Computed values

[r2SCAN with HSE06 band edges] cubic ZnSe, C-on-Zn substitution, at the chemical-potential limit giving the lowest formation energy, Δμ(C) = 0 eV, Δμ(Zn) = -1.7 eV (elemental references) (remark: an unsure finite-size correction; not checked against measurements): formation energy with Fermi level at valence band top (charge -3) = 11.65 eV
[r2SCAN with HSE06 band edges] wurtzite ZnO, Mn-on-Zn substitution, at the chemical-potential limit giving the lowest formation energy, Δμ(Mn) = -0.78 eV, Δμ(Zn) = -0.1 eV (elemental references) (remark: an unsure finite-size correction; not checked against measurements): formation energy with Fermi level at valence band top (charge +3) = -2.13 eV
[r2SCAN with HSE06 band edges] InAl7N8 [Cm], As on N's site, an ordered alloy, on the 2a site with 4 Al neighbours at a mean 1.94 Å, with chemical potentials relative to the elements of -0.78 eV for As and -0.2 eV for N (remark: an unsure finite-size correction; not checked against measurements): formation energy with Fermi level at valence band top (charge +6) = 2.66 eV, formation energy with Fermi level at valence band top (charge +5) = 3.04 eV, formation energy with Fermi level at valence band top (charge +4) = 3.36 eV, formation energy with Fermi level at valence band top (charge +3) = 2.78 eV
[r2SCAN with HSE06 band edges] Ta3N5 [Cmcm], B on Ta's site, on the 8f site with 6 N neighbours at a mean 2.09 Å, with chemical potentials relative to the elements of -1.73 eV for B and -1.68 eV for Ta (remark: not checked against measurements): formation energy with Fermi level at valence band top (charge +4) = -0.22 eV, formation energy with Fermi level at valence band top (charge +2) = 2.71 eV, formation energy with Fermi level at valence band top (charge -2) = 6.75 eV, formation energy with Fermi level in mid gap = 4.33 eV